Simulation summary

HSE gives Ba3BeO4 (R-3c) a calculated band gap of 4.25 eV.